Crystal & Symmetry & Case & Functional & Remark & Result \\
\hline
breaking of the Si–N bond by two molecules of aqueous HF in a Si(NH$_2$)$_2$(OH)-NH$_2$ cluster representing silicon nitride & - & 3 extra explicit H2O, [preassociated etchant] = 1 M, associative mechanism & PBE0-D3(BJ)/SMD//B3LYP-D4 & this method missed its lab check; the change with temperature is unreliable; ωB97M-V's Si-N barriers are far below those from measured etch rates & lg(k/s⁻¹) per bond from Eyring theory at 80 °C and c(preassociated etchant) = 1 mol/L 6.0 \\
Si$_2$H$_6$* → SiH$_3$SiH$_2$* + H* step on PtSi(011) with Si termination, axes b < a < c, and 5.1 F per nm² preadsorbed & - & surface cell area 1.58 nm² & optB88-vdW//rev-vdW-DF2 & not checked against measurements; it may split as it lands & reaction energy with each species adsorbed separately 0.12 eV \\
Y/W-codoped HfO$_2$ in the antipolar Pbca phase, 12.5 cation% Y and 6.25 cation% W & - & fully relaxed, single Hf$_{26}$Y$_4$W$_2$O$_{64}$ SQS & r2SCAN & not checked against measurements & computed energy gap (counting any defect levels) 2.74 eV \\
thermal atomic layer deposition of iridium on Ir(100) from iridium acetylacetonate (Ir(acac)3) and O$_3$ & - & doses: 10 Pa for 2 s then 100 Pa for 10 s, with 5 s purges, acac: acetylacetonate & a mean-field microkinetic model on rev-vdW-DF2 (worse than guessing on published processes) & this model missed its lab check; the model has no sink for the precursor's carbon, so any that stays limits growth; saturation is unsure, as dense layers rebuild the surface; self-limited growth & net Ir GPC at 100 °C 0.96 atoms/nm²; net Ir GPC at 200 °C 0.94 atoms/nm²; net Ir GPC at 300 °C 0.83 atoms/nm² \\
monoclinic HfO$_2$ & P2$_1$/c, #14 & complex of a tungsten-for-hafnium substitution and a hydrogen interstitial, charge 0, spin 1/2, about C1 symmetry, nucleus: W with 1 H at 1.64 Å and 7 O at 2.01 to 2.23 Å, part of the defect and with the most spin & HSE06 & - & Voronoi spin population of the atom 0.784 electrons; spin-up minus spin-down s occupation in the atom's PAW sphere 0.037 electrons; atomic p spin population ρ$_p$ (PAW sphere) 0.002 electrons; d contribution to the site's PAW-sphere spin magnetisation 0.771 electrons \\
fluorinated β-Ga2O3(010), with 11.6 F per nm² & - & ligand transfer F* + SiCl(CH3)3 → Cl* + SiF(CH3)3, which hands Cl to a top Ga atom (originally bonded to 3 F and 2 O), 1.37 nm² cell & r2SCAN+rVV10 & not checked against measurements; the surface is metastable, as it has a lower form & adsorption energy of the reactant in the initial state, negative when bound -1.06 eV; reaction energy from the separated reactants to the separated products -0.78 eV; E(adsorbed products) − E(separated reactants) -1.73 eV; product desorption energy 0.95 eV \\
decomposition of *HCOOH to *HCO and *OH on PF$_3$-modified Rh(111) (PF$_3$ coverage 3.0 nm⁻²) & - & surface cell area 1.01 nm² & harmonic transition-state theory on optB88-vdW//rev-vdW-DF2 & the same calculation in rev-vdW-DF2 missed its lab check on clean surfaces' barriers; the barrier may be too high, as the path starts above the reactants' lowest state & 200 °C forward rate constant, log10(k/s⁻¹) 6.3; 300 °C forward rate constant, log10(k/s⁻¹) 7.3; 400 °C forward rate constant, log10(k/s⁻¹) 8.0; base-10 logarithm of the per-site reverse rate constant in s⁻¹ at 300 °C and unit coverages 7.7 \\
a-InGaZnO (In:Ga:Zn = 10:1:1) & - & O atom (bonded to 4 In at 2.13 to 2.46 Å), sample 7, generated by quenching, no defect introduced & r2SCAN & such values missed their lab check; a learned potential made the glass & nuclear quadrupole coupling constant C_Q of ¹⁷O -3.84 MHz; η (EFG) 0.72 \\